First-principles data

compound & symmetry & case & theory & remark & surface energy [J/m2] \\
\hline
LaRhAsO (100) & P4/nmm & thickness t = 6.1 Å & DFT (LDA) & doubtful: it includes the strain energy of another functional's geometry & 1.3 \\
La2IrPd & P21/m & (010) surface, 6.5 Å film & N12 & doubtful: it includes the strain energy of another functional's geometry & 1.1 \\
ThTlTe₂Br (010) & P2₁/m & thickness t = 8.9 Å & DFT (r2SCAN) & - & 0.4 \\
ordered In₀.₈Ga₀.₂P₀.₈As₀.₂ (100) & I-4m2 & thickness t = 6.2 Å & DFT (r2SCAN) & doubtful: it includes the strain energy of another functional's geometry & 0.8 \\
TaPt2 & I4/mmm & (110) surface, 11.9 Å film & rev-vdW-DF2 & doubtful: it includes the strain energy of another functional's geometry & 2.1 \\
hexagonal tripotassium bismuthide (0001) & P6₃/mmc & thickness t = 5.4 Å & DFT (LDA) & doubtful: it includes the strain energy of another functional's geometry & 0.3 \\
IrPdSi2 & Pmc21 & (010) surface, 6.1 Å film & PET-MAD-S 1.6 (machine-learned potential) & - & 2.1 \\
Hf₂N₂O (010) & P2₁/m & thickness t = 6.8 Å & HISS & doubtful: it includes the strain energy of another functional's geometry & 1.7 \\
tetragonal chromium monoboride (100) & - & thickness t = 4.3 Å & DFT (PBEsol) & - & 4.5 \\
Ta₃Cr (110) & P4/mmm & thickness t = 4.5 Å & hybrid DFT (HSE06) & doubtful: it includes the strain energy of another functional's geometry & 2.8 \\
KLuO₂ (11-20) & P6₃/mmc & thickness t = 5.0 Å & optPBE-vdW & doubtful: it includes the strain energy of another functional's geometry & 1.3 \\
LaPtPdIn (11-20) & P-6m2 & thickness t = 6.9 Å & PET-MAD-S 1.6 (machine-learned potential) & - & 1.1 \\